DFT results

* LaNiSiZn (Cmmm, orthorhombic), (100) surface, 6.2 Å film: PBE surface energy 1.1 J/m^2